DFT results

PBEsol on r2SCAN geometries run on VN [P-6m2], Mg impurity, rich limits from the elemental reference phases or the onset of spontaneous vacancy formation, neglecting secondary compound phases (remark: the same calculation in r2SCAN missed its lab check; a structure wasn't relaxed in its final electronic state; this route is in doubt) finished: equilibrium activation energy of diffusion by V vacancies, from its most stable site (V-rich) = 6.90 eV, equilibrium activation energy of diffusion by V vacancies, from its most stable site (N-rich) = 4.14 eV
PBEsol on r2SCAN geometries run on V2N [P-31m], Fe impurity, rich limits from the elemental reference phases or the onset of spontaneous vacancy formation, neglecting secondary compound phases (remark: the same calculation in r2SCAN missed its lab check) finished: equilibrium activation energy of diffusion by V vacancies, from its most stable site (V-rich) = 5.12 eV, equilibrium activation energy of diffusion by V vacancies, from its most stable site (N-rich) = 3.44 eV